According to harmonic transition-state theory on optB88-vdW//rev-vdW-DF2, *CH$_3$C(O)O + *O → *CH$_2$C(O)O + *OH on Ru(10$\bar{1}$1) (remark: the same calculation in rev-vdW-DF2 missed its lab check on barriers) has a 200 °C forward rate constant per site at unit coverages, log10(k/s⁻¹) of -2.7, a 300 °C forward rate constant per site at unit coverages, log10(k/s⁻¹) of -0.2, a 400 °C forward rate constant per site at unit coverages, log10(k/s⁻¹) of 1.5 and a log10 of the reverse rate constant in s⁻¹ at 300 °C, per site at unit coverages of 5.5.
According to harmonic transition-state theory on r2SCAN+rVV10//rev-vdW-DF2, the reaction SiHF2* → SiHF* + F* on Rh(111) (remark: the same calculation in rev-vdW-DF2 missed its lab check on barriers; the slab's lower magnetic state isn't used) has a log10 of the forward rate constant in s⁻¹ at 200 °C of -0.2, a log10 of the forward rate constant in s⁻¹ at 300 °C of 2.1, a log10 of the forward rate constant in s⁻¹ at 400 °C of 3.7 and a log10 of the reverse rate constant in s⁻¹ at 300 °C, per site at unit coverages of 9.4.